DFT results

| formula | case | method | remark | result |
|---|---|---|---|---|
| clean copper (111) surface | reaction HfCp(NMe2)3 → Hf(C5H5)(NMe2)2* + NMe2* (HfCp(NMe2)3 = (cyclopentadienyl)tris(dimethylamido)hafnium) at a full inhibitor layer of 2,2,6,6-tetramethyl-3,5-heptanedione (enol) (bound by Hthd → C11H19O2* + ½ H2; 1.3 per nm²), 1.48 nm² surface unit cell | rev-vdW-DF2//r²SCAN+rVV10 | not checked against measurements; the inhibitors move aside, over an unknown barrier | E(adsorbed products) − E(separated reactants) 1.38 eV |
| amorphous SiO2 film surface with an areal OH density of 4.1/nm² | reaction O-H* + Hf(NMe2)4 → O-Hf(NMe2)3* + HNMe2 (Hf(NMe2)4 = tetrakis(dimethylamido)hafnium) at a full inhibitor layer of trimethoxy(phenyl)silane (bound by SiPh(OMe)3 + H* → SiC8H11O2* + CH4O; 2.1 per nm²), 1.45 nm² surface unit cell | optB88-vdW//r²SCAN+rVV10 | not checked against measurements; one patch of a glass that a learned potential made; the slab has a lower form | E(adsorbed products) − E(separated reactants) -1.49 eV; reaction energy from the separated reactants to the separated products -1.33 eV |